According to hybrid DFT (HSE06), InAl2Ga3Sb3As3 in P1 (remark: doubtful: it includes the strain energy of another functional's geometry) has a ΔH_mix relative to GaInSbAs (Pmm2) and GaAlSbAs (Pmm2) of 0.787 meV/atom.
At the r2SCAN0 level, In2AlGa3Sb3As3 in P1 (remark: doubtful: it includes the strain energy of another functional's geometry) shows a ΔH_mix relative to GaInSbAs (Pmm2) and GaAlSbAs (Pmm2) of 0.860 meV/atom.